| compound | space group | system | functional | remark | result |
|---|---|---|---|---|---|
| cubic MgHfCuZn | No. 216 | - | DFT-PBEsol | - | volume 16.1 Å3/atom |
| Cu₂Al | - | film with its surfaces parallel to the (001) planes, approximately 8 Å in thickness, {0001}-oriented in the parent hexagonal frame, tin in place of the outermost aluminum | DFT-r2SCAN | - | work function φ 4.27 eV |
| trigonal LaAg₃Sb₂ | No. 164 | - | PET-OMat-S (machine-learned potential) | - | lowest optical-branch frequency at the BZ center (negative for an imaginary mode) 54.15 cm-1 |
| (0 0 1) NP-LaPdSn surface | - | 11.9 Å thick film | DFT-PBEsol | - | surface energy γ 1.30 J/m^2 |
| monoclinic Mg₂Au₃Ag₄ | No. 12 | neutral interstitial Mg (Mgᵢ), 36-site supercell, all Δμ = 0 relative to the elemental phases | r2SCAN+SOC | doubtful: it includes the strain energy of another functional's geometry | formation enthalpy 1.65 eV |
| rhombohedral barium bismuthate | No. 148 | Ta at the Ba position (TaBa), 1 out of 8 | r2SCAN+SOC | - | energy of substitution -1.27 eV |
| (1 0 0) tetragonal CaNiRuGe₂ surface | No. 119 | 6.0 Å thick film | DFT-PBEsol | - | calculated E_gap 0.00 eV |
| CaGa4O7 | C2/c | - | DFT (LDA) | doubtful: it includes the strain energy of another functional's geometry | E_form -2.43 eV per atom |
| orthorhombic SrLaAg₁₀ | No. 47 | neutral Ag vacancy defect (VAg) (site 2 of 5), 24-site supercell, all Δμ = 0 relative to the elemental phases | DFT-PBEsol | - | formation enthalpy 0.94 eV |
| LaOsGe3 | I4mm | (100) surface, 4.4 Å film | DFT-r2SCAN | - | calculated E_gap 0.00 eV |
| (0 1 0) monoclinic KAuCdS₂ surface | No. 13 | 16.0 Å thick film | vdW-DF-C09 | - | conduction band minimum below the vacuum level 2.85 eV |
| TaNi | P4/mmm | neutral C interstitial, 32-atom cell | DFT-r2SCAN | - | DOS near E_F (about ±0.4 eV) 0.850 states/eV per atom |
| tetragonal MgLaGa₂Al | No. 119 | neutral Al on the Mg site (AlMg), 25-site supercell, all Δμ = 0 relative to the elemental phases | DFT (LDA) | doubtful: it includes the strain energy of another functional's geometry | formation enthalpy 0.00 eV |
| CdScTa | Fmm2 | - | DFT-r2SCAN | doubtful: the average over energy may be far from the value at the Fermi level itself, and can even change the other way | DOS near E_F (about ±0.4 eV) 0.607 states/eV per atom |
| (112̄0) rhombohedral ordered SnS₀.₂Te₀.₈ surface | No. 166 | 6.6 Å thick film | DFT-HSE06 | - | valence band maximum below the vacuum level 4.45 eV |
| monoclinic Ga₇P₆As | No. 8 | Te at the P position (TeP) (site 4 of 6), 1 out of 12 | WC | doubtful: it includes the strain energy of another functional's geometry | energy of substitution 1.28 eV |
| (0 1 0) orthorhombic Mn₂Rh₃Si surface | No. 65 | 12.6 Å thick film | DFT-PBEsol | - | surface energy γ 1.94 J/m^2 |
| rhombohedral Mg₄Pt₂Ag | No. 166 | neutral interstitial Ag (Agᵢ), 28-site supercell, all Δμ = 0 relative to the elemental phases | PET-MAD-S 1.6 (machine-learned potential) | - | formation enthalpy -0.12 eV |
| (1 0 0) orthorhombic CsCu₅Se₃ surface | No. 51 | 5.0 Å thick film | DFT-r2SCAN | - | valence band maximum below the vacuum level 3.98 eV |
| tetragonal Ta₅Nb₄Pd | No. 123 | - | SevenNet-0 (machine-learned potential) | - | VRH shear modulus G 17.52 GPa; isotropic Young's modulus in the Voigt–Reuss–Hill (VRH) scheme 51.03 GPa; elastic stiffness c11 228.3 GPa; elastic stiffness c12 185.1 GPa; elastic stiffness c13 176.3 GPa; elastic stiffness c33 218.7 GPa |
| SrReO3 | C2/m | Sb substituting for Re, 1 in 6 | DD-r2SCANH | - | calculated max. energy gap near E_F 2.629 eV; calculated E_gap (HOMO-LUMO) 2.629 eV |
| monoclinic Cu₂AlGaSe₂Te₂ | No. 5 | - | DFT-HSE06 | - | bulk modulus B_0 45 GPa |
| YbAu2 | I4/mmm | Y substituting for Yb, 1 in 9 | DFT-PBEsol | - | DOS near E_F (about ±0.4 eV) 4.766 states/eV per atom |
| monoclinic CoPS₃ (cobalt phosphorus trisulfide) | No. 12 | freestanding sheet, 2 monolayers | rev-vdW-DF2 | - | valence band maximum below the vacuum level 5.14 eV |